* K3NaAm2O6 (space group C2/c): DFT (r2SCAN) magnetic moment 0.8 μ_B/atom